DFT results

The (11-20) surface of SrZrO2 (R3m) (5.5 Å film) was studied in r2SCAN meta-GGA, where its calculated minimum direct band gap equals 0.167 eV.

ordered Mg<sub>0.5</sub>Zn<sub>0.5</sub>O(11-20) surface (P-6m2) (7.0 Å film) was studied in DFT-LDA (remark: doubtful: it includes the strain energy of another functional's geometry), where its surface energy equals 1.51 J m⁻².

Within PBE+D3(BJ), a nanosheet of 3R-WS<sub>2</sub> (R3m) (1 layer) is found to have an electron affinity χ of 3.77 eV.

Carbon replacing nitrogen (C<sub>N</sub>) (site 1 of 4) in Nb<sub>3</sub>Mo<sub>3</sub>N<sub>4</sub> (P4mm) (25% C) was studied in DFT (PBEsol), where its unit-cell parameter a equals 3.039 Å, its c equals 12.47 Å, its mean dopant–neighbour distance over the 6 closest atoms equals 2.166 Å and its per-atom volume change ΔV/V<sub>0</sub> equals 1.140 %.

Within DFT (PBEsol), kesterite Cu2ZnSnSe4 (I-4) is found to have a formation energy per atom of -0.37 eV per atom. Experiment gives it a formation enthalpy of -391.91 kJ/mol (298 K, calorimetry from elements).

Within HSE06@PBE, SnGe<sub>2</sub>Te<sub>3</sub>(0 1 0) surface (Cm) (6.5 Å film) is found to have a calculated minimum direct band gap of 0.974 eV.

A neutral lithium interstitial defect (Li<sub>i</sub>) in ordered SrHf<sub>0.5</sub>Zr<sub>0.5</sub>O<sub>3</sub> (C2/m) (30-atom cell, from the pure elements) was studied in DFT (PBEsol), where its E<sub>form</sub> equals 2.20 eV.

PtSeTe (P3m1) was studied in DFT (PBE) (remark: doubtful: it includes the strain energy of another functional's geometry), where its formation energy per atom equals -0.31 eV per atom.

Within PET-OMAD-S (machine-learned potential), ordered SrTe<sub>0.25</sub>Se<sub>0.75</sub> (Pm-3m) is found to have a G<sub>Hill</sub> of 25.85 GPa, a Hill-averaged Young's modulus of 65.21 GPa, a Γ-point frequency of the computational cell's topmost phonon branch of 169.9 1/cm, a formation energy referenced to the Fm-3m phases of SrTe and SrSe of 30.06 meV/atom, a Poisson's ratio (Voigt–Reuss–Hill average) of 0.262 and a polycrystalline longitudinal sound velocity of 4.117 km s⁻¹.

ordered NaTa<sub>0.5</sub>Nb<sub>0.5</sub>O<sub>3</sub> (R3) was studied in MACE-MPA-0+D3(BJ) (machine-learned potential), where its G<sub>Hill</sub> equals 64.61 GPa, its Hill-averaged Young's modulus equals 165.5 GPa, its elastic tensor component C<sub>11</sub> equals 232.4 GPa, its elastic tensor component C<sub>12</sub> equals 82.01 GPa, its elastic tensor component C<sub>13</sub> equals 76.93 GPa and its elastic tensor component C<sub>33</sub> equals 199.0 GPa.

Within DFT (PBEsol), the (010) surface of TiVSi4 (Amm2) (6.9 Å film) is found to have a ⟨d<sub>NN</sub>⟩ of 2.440 Å, a film thickness t from the outermost nuclear positions of 5.567 Å and a min. internuclear distance of 2.379 Å.

Within MACE-MPA-0 (machine-learned potential), Ti2GeO6 (C2) is found to have a speed of sound (shear waves, polycrystal) of 2.519 km s⁻¹ and an elastic-constant Debye temperature T<sub>D</sub> of 313.5 K.

rutile CrO<sub>2</sub>(1 0 0) surface (11.0 Å film) was studied in DFT (PBEsol), where its ⟨d<sub>NN</sub>⟩ equals 1.838 Å, its film thickness t from the outermost nuclear positions equals 10.63 Å and its min. internuclear distance equals 1.757 Å.

Within DFT (PBE), NbTi<sub>3</sub>C<sub>4</sub> (Pmmm) (remark: doubtful: it includes the strain energy of another functional's geometry) is found to have a formation energy per atom of -0.85 eV per atom.

Hf<sub>6</sub>Co<sub>3</sub>NiSi<sub>6</sub> (Cm) was studied in r2SCAN meta-GGA, where its mass per unit volume equals 10.22 g cm⁻³, its ⟨d<sub>NN</sub>⟩ equals 2.433 Å, its unit-cell parameter a equals 9.878 Å, its cell parameter along the b axis equals 3.806 Å, its c equals 12.75 Å and its β (conventional cell) equals 90.30 deg.

Within DFT (PBEsol), BaAgNiP<sub>2</sub> (I-4m2) is found to have a density of states N(E) averaged over approximately E<sub>F</sub> ± 0.2 eV of 0.627 states/eV per atom.